Computed values

zincblende carborundum, defect pair of antisite C on the Si sublattice and a missing Si atom (C_{Si}–v_{Si}), energetically preferred configuration in each charge state; r2SCAN (remark: the spin is unsure; not checked against measurements); V_rel (q = 0): -6.6 Å³; minimum dE_f/dε over defect orientations for biaxial tensile strain in the (001) plane, charge state 0: 50 meV/%; (dE_f/dε_∥)_max over orientations, (001) biaxial strain, tension positive, q = 0: 166 meV/%; strain sensitivity of the defect formation energy under [110] uniaxial tensile stress, signed minimum over orientations (q = 0): 5 meV/%; strain sensitivity of the defect formation energy under [110] uniaxial tensile stress, signed maximum over orientations (q = 0): 98 meV/%
reaction Al(C2H5)2(dmap)* → Al(C2H5)(dmap)* + C2H5* on Al/Cu-terminated θ-CuAl2(101), dmap: 1-dimethylamino-2-propoxide; r2SCAN+rVV10//rev-vdW-DF2 (remark: the same calculation in rev-vdW-DF2 missed its lab check); energy barrier for the surface reaction from the adsorbed initial state: 0.60 eV; E_TS − E(gas-phase reactant): -1.18 eV
SiH3 on Si-terminated C54 TiSi2(111) with 6.6 preadsorbed I atoms per nm², surface cell area 1.36 nm²; r2SCAN+rVV10//rev-vdW-DF2 (remark: the same calculation in rev-vdW-DF2 missed its lab check on clean surfaces; the surface itself rearranges); formation energy w.r.t. SiH4(g) + H2(g): 0.11 eV; shift in adsorption energy vs. the clean surface (positive if weaker): 0.54 eV
amorphous In-Ga-Zn oxide (In:Ga:Zn = 10:1:1), O atom (bonded to 3 In and 1 Zn; 2.90 Å from the defect) at interstitial H (charge +1; as a hydroxyl; nearest metals In at 2.5 Å, In at 2.6 Å, In at 2.6 Å, In at 2.7 Å and In at 3.2 Å); HSE06 on r2SCAN geometries (remark: such values missed their lab check; a learned potential made the glass); ¹⁷O C_Q: 2.61 MHz
As substituting for Si at the coincidence interface of B20 CoSi(001) with Ti(0001), one solute atom per 1.15 nm², matched at 6:15 surface cells, rotated by 0°, Ti strained by 3.4% and -0.5%; RPBE (remark: the same calculation in r2SCAN missed its lab check; an idealized interface, with no sites tried inside the Ti; the partner has distorted; a lower structure may exist; a lower, rearranged form isn't counted; the interface was relaxed in a higher electronic state; the conductor would break within itself first); Rice-Wang change in cleavage work per impurity atom (negative when embrittling), impurity left on the CoSi side of the cleaved interface: -0.68 eV
monoclinic hafnium(IV) oxide, defect pair of a N atom occupying an O lattice site and a Ti atom occupying a Hf lattice site (N_{O}–Ti_{Hf}), charge +2, spin 1/2, on the O site with 3 Hf at a mean 2.08 Å, about C1 symmetry, nucleus: O with 3 Hf at 2.04 to 2.12 Å, 2.8 Å from the atom with the most spin; DD-PBE0 on HSE06 geometries; ¹⁷O isotropic hyperfine coupling constant: -5.38 MHz; anisotropic ¹⁷O hyperfine coupling constant b (A∥ = a + 2b): -3.07 MHz; oxygen-17 quadrupole coupling constant (QCC): -0.86 MHz; Voronoi spin population of the atom: 0.017 electrons
fluorinated MgO(111), with 13.1 F per nm², reaction Mg* + 2 F* + 2 HCl(g) → Mg vacancy + MgCl2(g) + 2 HF(g) at a top Mg atom (originally bonded to 3 O and 3 F), 1.22 nm² surface cell; rev-vdW-DF2//r2SCAN+rVV10 (remark: r2SCAN+rVV10 missed its lab check on which materials etch); energy change of the overall reaction per etched atom: 6.02 eV
amorphous GeS2 network, one Kr atom, energetically preferred site in one glass model, centered 3.19 Å from the nearest atom of the unperturbed network, closest approach Kr–Ge at 3.41 Å, guest at rest; r2SCAN+rVV10 (remark: a learned potential made the glass); harmonic wavenumber ν̃ of the highest-frequency guest mode in a rigid glass matrix: 70 1/cm; harmonic wavenumber ν̃ of the 2nd highest guest mode in a rigid glass matrix: 50 1/cm; ω_harm of the guest (3rd highest mode, fixed host): 40 1/cm
cubic yttrium sesquioxide, oxygen–yttrium divacancy (v_{O}–v_{Y}), charge -2, spin 1/2, on the Y site with 6 O at a mean 2.28 Å, about C1 symmetry, nucleus: Y with 5 O at 2.20 to 2.35 Å, with the most spin; DD-PBE0 on HSE06 geometries; Voronoi spin population of the atom: 0.282 electrons
a-InGaO (In:Ga = 2:1), O atom (bonded to 3 In and 1 Ga at 2.01 to 2.37 Å), no defects, quench #4; HSE06 on r2SCAN geometries (remark: such values missed their lab check; a learned potential made the glass); ¹⁷O C_Q: 2.08 MHz
amorphous In-Ga oxide (In:Ga = 1:2), O atom (neighbours Ga at 1.80 Å (which has 4 O), Ga at 1.83 Å (4 O), In at 2.22 Å (4 O); 3.0 Å from the defect) at an O vacancy (charge 0; the missing O was bonded to 1 In and 3 Ga; nearest metals In at 1.8 Å, Ga at 1.9 Å, Ga at 2.3 Å, Ga at 2.3 Å and Ga at 3.2 Å), 1 eV broadening, energy scale calibrated to ZnO's measured peak; r2SCAN with half a core hole (remark: such values missed their lab check; a learned potential made the glass); O K-edge absorption onset at a cross section of 0.25 Mb: 532.05 eV; E_centroid (O K-edge XAS, 528–548 eV): 539.36 eV; E_peak (O K-edge XAS, peak 1 of 4): 534.3 eV; E_peak (O K-edge XAS, 2nd of 4 peaks): 536.7 eV; O K-edge absorption peak energy (3rd of 4 peaks): 538.7 eV; energy position of peak 4 of 4 in the O K-edge X-ray absorption near-edge structure: 546.0 eV
rutile MgF2 (P42/mnm), Bi on Mg's site; r2SCAN with HSE06 band edges (remark: spin-orbit coupling matters here, and is left out; a charge may not be stable; an unsure finite-size correction; the host's gap may be too narrow); ε(2-/3-) − E_v: 9.18 eV; E_c − ε(2-/3-): 0.29 eV
Al diffusion along the coincidence interface of Ru(0001) with O-terminated α-quartz SiO2(0001), periodic interface cell with 13:4 surface cells, 13.9° between the lattices, SiO2 strain -0.9% × -0.9%; RPBE (remark: the same calculation in r2SCAN missed its lab check; an idealized interface; may depend on the cell's width); activation enthalpy of diffusion in the [2-1-10] direction, including any defect formation enthalpy: 1.83 eV; activation enthalpy of diffusion in the [01-10] direction, including any defect formation enthalpy: 1.83 eV; activation energy in the easiest direction minus the bulk value: -2.61 eV; Q_gb,min − Q_bulk + E_seg: -5.12 eV
2H-aluminium nitride, defect pair of a Si atom occupying an Al lattice site and a missing Al atom (Si_{Al}–v_{Al}), spin state with total moment 1 μB for defect charge -1 and 0 μB for defect charge -2, metastable form of the defect at charge -1; r2SCAN (remark: such energies were too low in their lab check); vertical PL energy, conduction band electron captured by the defect at q = -1: 2.30 eV; vertical absorption energy for exciting an electron from the defect at charge -2 to the conduction band: 3.50 eV; E_em^vert (h⁺ capture, initial q = -2): 1.40 eV; E_opt (vertical), hole photoionization to the valence band from charge -1: 2.61 eV
a-InZnO (In:Zn = 5:1), O atom (bonded to 1 In and 3 Zn at 2.02 to 2.10 Å), no defects, quench #3; r2SCAN (remark: such values missed their lab check; a learned potential made the glass); ¹⁷O C_Q: -2.92 MHz; quadrupole asymmetry parameter η: 0.46
hafnium zirconate (Pc, no. 7), C atom occupying an O lattice site (C_{O}), on the O sublattice with 2 Hf and 2 Zr neighbours, average bond length 2.19 Å, total magnetization 1 μB for q = +5 and 0 μB for q = +4; DD-r2SCAN (remark: it has rearranged away from the named sites; one charge is never the lowest (negative U); an unsure charge correction; a lower structure may be missing; such values missed their lab check); energy released on relaxing charge state +5 from the equilibrium geometry of charge state +4 to its own: 1.60 eV; S (q = +5, from the q = +4 geometry): 34; effective vibrational energy ħΩ of the charge +5 state along the +5/+4 configuration coordinate: 43 meV; energy released on relaxing charge state +4 from the equilibrium geometry of charge state +5 to its own: 1.65 eV; S (q = +4, from the q = +5 geometry): 32; effective vibrational energy ħΩ of the charge +4 state along the +5/+4 configuration coordinate: 48 meV
reaction AlH(iPr-amd)* → AlH* + iPr-amd* on Al-terminated NiAl(100), iPr-amd: N,N'-diisopropylacetamidinate; harmonic transition-state theory on optB88-vdW//rev-vdW-DF2 (remark: the same calculation in rev-vdW-DF2 missed its lab check on barriers; the barrier may be too low, as DFT didn't follow the whole path); log10 k_f(200 °C) in s⁻¹: 4.3; log10 k_f(300 °C) in s⁻¹: 6.0; log10 k_f(400 °C) in s⁻¹: 7.2; lg(k_rev/s⁻¹) at 300 °C, site-normalised, unit coverages: 1.9
β-Si3N4(0001), surface coverage 6.0 NH2 nm⁻² and 6.0 NH nm⁻², reaction N-SiH2(NEt2)* + NH2 → N-SiH(NH2)(NEt2)* + H (ligand's substitution by a radical; following N-H* + SiH2(NEt2)2 → N-SiH2(NEt2)* + HNEt2; the grafted Si is bonded to one NH of the surface), 1.50 nm² surface cell; r2SCAN+rVV10 (remark: not checked against measurements); energy of reaction between isolated reactants and isolated products: -0.69 eV; reaction energy excluding product desorption (separated reactants to adsorbed products): -0.87 eV; energy required to desorb the gaseous product: 0.17 eV
an As dangling bond (backed by two Ga and one In) near the interface of Al2O3 on In0.5Ga0.5As(110), 1.0 Å into the In0.5Ga0.5As from interface 1, the upper (110) face of In0.5Ga0.5As against Al2O3, total charge 0, reaction: among the atoms of As• + HF, a step that breaks As-H and forms As-H; RPBE (remark: one path at one site in one model; a more direct path may be much lower; not checked against measurements); transition-state energy relative to the isolated neutral dangling bond and gas-phase HF: 1.23 eV
zincblende gallium monophosphide (F-43m, no. 216), Hf atom occupying a Ga lattice site (Hf_{Ga}), charge +1, atom: P with 4 Ga at 2.36 Å, 4.5 Å from the defect; r2SCAN; P Bader charge q (ground state): -0.80 e; P Bader charge variation ΔQ with respect to the perfect lattice: 0.00 e
gaseous MoCl3(OEt), name: trichloro(ethoxo)molybdenum; G0W0@ωB97X-D3(BJ)//ωB97X-D3(BJ) (remark: not checked against measurements); IE of occupied level 19, numbered from the top with degenerate levels merged: 21.4 eV; IE of occupied level 20, numbered from the top with degenerate levels merged: 24.6 eV; IE of occupied level 21, numbered from the top with degenerate levels merged: 25.0 eV; IE of occupied level 22, numbered from the top with degenerate levels merged: 31.3 eV
solid Al(C13H25N2)(Me)2 (C13H25N2 has SMILES CC(=CC(C)=NC(C)(C)C)[N-]C(C)(C)C), molecular crystal, space group Fdd2, 2 formula units per primitive cell; rev-vdW-DF2; volumetric mass density: 1.076 g/cm3; shortest unit-cell edge: 8.050 Å; intermediate lattice parameter: 17.591 Å; longest lattice parameter: 23.233 Å
Co(tmeda)Cl2 + NH2 → Co(CH3N(CH3)CH2CHN(CH3)CH3)Cl2 + NH3 (gas-phase abstraction), tmeda: tetramethylethylenediamine; ωB97X-D3(BJ); new N–H bond length in the second product: 1.01 Å; N–H Mayer bond order in the second product (new bond): 1.00; q_Hirshfeld(N) in product 2: -0.33 e
dissociation step Si2H6(ad) → 2 SiH3(ad) on Ru(0001) initially covered with 1.9 × 10¹⁴ acac per cm², 1.59 nm² cell, acac: acetylacetonate; RPBE//rev-vdW-DF2 (remark: a bond is so stretched that an adsorbate may be little more than its pieces; the barrier may be too high, as the path starts above the reactants' lowest state; an earlier saddle may be higher); reverse reaction barrier with respect to separately adsorbed products: 0.72 eV